Computed values

monoclinic Ca$_3$Rh$_2$Zn$_4$ (space group C2/m) / r2SCAN / ρ × λ (worst axis): 31.2 ×10⁻¹⁶ Ω m²
LaMg2AgAu4 (space group R-3m) / r2SCAN / ρ × λ (worst axis): 23.3 ×10⁻¹⁶ Ω m²
orthorhombic Cr$_5$CoRh$_6$ (space group Immm) / r2SCAN / ρ × λ (worst axis): 14.4 ×10⁻¹⁶ Ω m²
orthorhombic LaScIr (space group Pnma) / r2SCAN / ρ × λ (worst axis): 22.4 ×10⁻¹⁶ Ω m²